Calculated properties

| Formula | Symmetry | Theory | Result |
|---|---|---|---|
| C24H18BrCo2KO8 | P-1 | r2SCAN+rVV10 | electron mass 6° off the [11−1] direction 1.0 m_0; electron mass 16° off the [1−10] direction 4.9 m_0; electron mass 12° off the [111] direction 12 m_0 |
| Ag2TeO3 | P21/c | r2SCAN | electron mass 2° off the [10−1] direction 0.77 m_0; electron effective mass me* along the b direction 0.84 m_0; electron mass 20° off the [101] direction 2.8 m_0 |
| C4H10ClF2N | P21/c | r2SCAN+rVV10 | effective electron mass at 11° to the c direction 0.91 m_0; electron effective mass me* along the b direction 1.0 m_0; electron effective mass at 11° from the normal to the bc plane 1.3 m_0 |
| AgLa3SiSe7 | P63 | r2SCAN | in-plane electron effective mass m*ab 1.5 m_0; effective mass of electrons along the crystallographic c axis 0.70 m_0 |
| Y7LaO12 | I212121 | r2SCAN | electron effective mass me* along the a direction 0.60 m_0; effective mass of electrons along the crystallographic c axis 0.63 m_0; electron effective mass me* along the b direction 0.63 m_0 |
| CdCeAsO | P4/nmm | r2SCAN | in-plane electron effective mass m*ab 1.1 m_0; effective mass of electrons along the crystallographic c axis 4.7 m_0 |
| C26H24MnN6O2S2 | P-1 | r2SCAN+rVV10 | electron mass 5° off the [1−10] direction 2.5 m_0; electron mass 19° off the [110] direction 8.5 m_0 |
| RaSr2OsO8 | P2/m | r2SCAN | electron effective mass me* at 3° from a 0.69 m_0; me* (3° from c*) 2.3 m_0; electron effective mass me* along the b direction 2.3 m_0 |